First-principles data

Zr₄IrCu₃ (space group R3̄m) was studied in r2SCAN meta-GGA, where its mean Bader charge on zirconium atoms equals 1.41 e, its mean Bader charge on iridium atoms equals -2.40 e and its mean Bader charge on copper atoms equals -1.08 e. Within r2SCAN meta-GGA, Ti2InC (space group P63/mmc) is found to have a plasma frequency of 3.60 eV, a Fermi velocity v_F (rms) of 5.15 ×10⁵ m/s, a ρ·λ of 19.9 ×10⁻¹⁶ Ω m², a min. plasma freq. of 1.74 eV, a maximum Drude plasma frequency of 4.24 eV and a best-axis ρλ of 14.4 ×10⁻¹⁶ Ω m².